Computed values

- Hf3ON [R3m], on the lattice of Hf3CN: HISS density of electronic states g(E) within roughly 0.2 eV on either side of the Fermi level 0.279 states/eV per atom